Calculated properties

When gaseous Sn(OtBu) (name: (tert-butoxo)tin) is calculated with binary-encounter-Bethe (BEB) theory on Hartree-Fock orbitals with an ωB97M-V threshold (remark: this method missed its lab check), the maximum total ionisation cross section by electron impact is 16.3 Å². When gaseous SiMe3(NCO) (name: (isocyanato)trimethylsilane) is calculated with binary-encounter-Bethe (BEB) theory on Hartree-Fock orbitals with an ωB97M-V threshold (remark: this method missed its lab check), the maximum total ionisation cross section by electron impact is 15.5 Å². When gaseous CF2ClI (name: chlorodifluoroiodomethane) is calculated with binary-encounter-Bethe (BEB) theory on G0W0 levels//ωB97X-D3(BJ) (remark: this method missed its lab check), the maximum total ionisation cross section by electron impact is 11.8 Å². We ran binary-encounter-Bethe (BEB) theory on Hartree-Fock orbitals with an ωB97M-V threshold on gaseous AlMe2(NHMe) (name: dimethyl(methylamido)aluminium) (remark: this method missed its lab check) and found that its maximum total ionisation cross section by electron impact is 14.3 Å². We ran binary-encounter-Bethe (BEB) theory on G0W0 levels//ωB97X-D3(BJ) on gaseous MoO2HCl (name: chlorohydridodioxomolybdenum) (remark: not checked against measurements) and found that its maximum total ionisation cross section by electron impact is 10.7 Å² and its electron energy at the ionization cross section maximum is 84 eV. When gaseous Sn(NHMe)(NEtMe) (name: (ethylmethylamido)(methylamido)tin) is calculated with binary-encounter-Bethe (BEB) theory on Hartree-Fock orbitals with an ωB97M-V threshold (remark: this method missed its lab check), the maximum total ionisation cross section by electron impact is 20.0 Å². When gaseous P(NMe2)2 (name: bis(dimethylamido)phosphorus) is calculated with binary-encounter-Bethe (BEB) theory on G0W0 levels//ωB97X-D3(BJ) (remark: this method missed its lab check), the maximum total ionisation cross section by electron impact is 21.4 Å². When gaseous GaMe(OH) (name: hydroxo(methyl)gallium) is calculated with binary-encounter-Bethe (BEB) theory on Hartree-Fock orbitals with an ωB97M-V threshold (remark: this method missed its lab check), the maximum total ionisation cross section by electron impact is 7.83 Å². We ran binary-encounter-Bethe (BEB) theory on G0W0 levels//ωB97X-D3(BJ) on gaseous Se(OH)(OEt) (name: ethoxo(hydroxo)selenium) (remark: this method missed its lab check) and found that its maximum total ionisation cross section by electron impact is 13.6 Å². We ran binary-encounter-Bethe (BEB) theory on G0W0 levels//ωB97X-D3(BJ) on gaseous Zn(OH)(Me-amd) (name: (N,N'-dimethylacetamidinato)(hydroxo)zinc) (remark: this method missed its lab check) and found that its maximum total ionisation cross section by electron impact is 19.7 Å². We ran binary-encounter-Bethe (BEB) theory on G0W0 levels//ωB97X-D3(BJ) on gaseous RuMe4 (name: tetramethylruthenium) (remark: not checked against measurements) and found that its maximum total ionisation cross section by electron impact is 21.1 Å² and its electron energy at the ionization cross section maximum is 70 eV. When gaseous GeFBr (name: bromofluorogermylene) is calculated with binary-encounter-Bethe (BEB) theory on G0W0 levels//ωB97X-D3(BJ) (remark: this method missed its lab check), the maximum total ionisation cross section by electron impact is 8.58 Å². When gaseous SiCl2(CO) (name: carbonyldichlorosilicon) is calculated with binary-encounter-Bethe (BEB) theory on Hartree-Fock orbitals with an ωB97M-V threshold (remark: this method missed its lab check), the maximum total ionisation cross section by electron impact is 11.8 Å². We ran binary-encounter-Bethe (BEB) theory on G0W0 levels//ωB97X-D3(BJ) on gaseous MePO3H2 (name: methylphosphonic acid) (remark: this method missed its lab check) and found that its maximum total ionisation cross section by electron impact is 11.1 Å². When gaseous TeCl(NHtBu) (name: (tert-butylamido)chlorotellurium) is calculated with binary-encounter-Bethe (BEB) theory on Hartree-Fock orbitals with an ωB97M-V threshold (remark: this method missed its lab check), the maximum total ionisation cross section by electron impact is 20.4 Å². When gaseous MgI(NH2) (name: amidoiodomagnesium) is calculated with binary-encounter-Bethe (BEB) theory on Hartree-Fock orbitals with an ωB97M-V threshold (remark: this method missed its lab check), the maximum total ionisation cross section by electron impact is 10.9 Å². When gaseous SiCl2(NEt2) (name: dichloro(diethylamido)silicon) is calculated with binary-encounter-Bethe (BEB) theory on G0W0 levels//ωB97X-D3(BJ) (remark: this method missed its lab check), the maximum total ionisation cross section by electron impact is 23.9 Å². When gaseous Co(CO)(NO)(PH3) (name: carbonyl(nitrosyl)(phosphine)cobalt) is calculated with binary-encounter-Bethe (BEB) theory on G0W0 levels//ωB97X-D3(BJ) (remark: not checked against measurements; spin-contaminated), the maximum total ionisation cross section by electron impact is 15.4 Å² and the electron energy at the ionization cross section maximum is 89 eV. We ran binary-encounter-Bethe (BEB) theory on Hartree-Fock orbitals with an ωB97M-V threshold on gaseous Sn(tBu) (name: (tert-butyl)tin) (remark: this method missed its lab check) and found that its maximum total ionisation cross section by electron impact is 15.7 Å². We ran binary-encounter-Bethe (BEB) theory on Hartree-Fock orbitals with an ωB97M-V threshold on gaseous VHEt3 (name: triethylhydridovanadium) (remark: not checked against measurements) and found that its maximum total ionisation cross section by electron impact is 20.9 Å² and its electron energy at the ionization cross section maximum is 75 eV. When gaseous Hf(OMe)4(NMe3) (name: tetramethoxo(trimethylamine)hafnium) is calculated with binary-encounter-Bethe (BEB) theory on G0W0 levels//ωB97X-D3(BJ) (remark: not checked against measurements), the maximum total ionisation cross section by electron impact is 36.7 Å² and the electron energy at the ionization cross section maximum is 78 eV. We ran binary-encounter-Bethe (BEB) theory on G0W0 levels//ωB97X-D3(BJ) on gaseous SiH(NEt2)2 (name: bis(diethylamido)hydridosilicon) (remark: this method missed its lab check) and found that its maximum total ionisation cross section by electron impact is 32.9 Å². When gaseous VOCl3 (name: trichlorooxovanadium) is calculated with binary-encounter-Bethe (BEB) theory on G0W0 levels//ωB97X-D3(BJ) (remark: not checked against measurements), the maximum total ionisation cross section by electron impact is 14.3 Å² and the electron energy at the ionization cross section maximum is 76 eV. We ran binary-encounter-Bethe (BEB) theory on G0W0 levels//ωB97X-D3(BJ) on gaseous In(NH3) (name: ammineindium) (remark: this method missed its lab check) and found that its maximum total ionisation cross section by electron impact is 9.47 Å². When gaseous MnCp(CO)(NCMe) (name: (acetonitrile)(carbonyl)(cyclopentadienyl)manganese) is calculated with binary-encounter-Bethe (BEB) theory on Hartree-Fock orbitals with an ωB97M-V threshold (remark: not checked against measurements; a ground state's spin is unsure), the maximum total ionisation cross section by electron impact is 22.8 Å² and the electron energy at the ionization cross section maximum is 82 eV. We ran binary-encounter-Bethe (BEB) theory on G0W0 levels//ωB97X-D3(BJ) on gaseous SiH3O (name: siloxy radical) (remark: this method missed its lab check) and found that its maximum total ionisation cross section by electron impact is 5.61 Å². We ran binary-encounter-Bethe (BEB) theory on G0W0 levels//ωB97X-D3(BJ) on gaseous RhO3 (name: rhodium trioxide) (remark: not checked against measurements; spin-contaminated) and found that its maximum total ionisation cross section by electron impact is 9.15 Å² and its electron energy at the ionization cross section maximum is 97 eV.